First-principles data

At the r2SCAN+rVV10 level, the reaction Si2H6(g) + H* → SiH3* + SiH4(g) (exchange with a surface group; the molecule's Si atom gives one of its own H atoms to the leaving group, and takes the surface's) at a surface Si atom at a step's edge on H-covered Si(001)-2×1 with unrebonded SB steps (4.73 nm² cell) shows a length of the new Si-Si bond in the product of 2.35 Å and a length of the new Si-H bond in the product of 1.48 Å.